We ran PBEsol on Cu3Sn2 (C2/m) and found that its density of states within about 0.2 eV of the Fermi energy is 0.305 states/eV per atom, its Drude ħω_p (rms average over x, y and z) is 7.666 eV and its orientation-averaged ρλ product is 9.605 10⁻¹⁶ Ω m².

When FeNi2Te4 (C2/m) ((001) plane strained biaxially by +2%) is calculated with LDA, the density of states within about 0.2 eV of the Fermi energy is 0.865 states/eV per atom.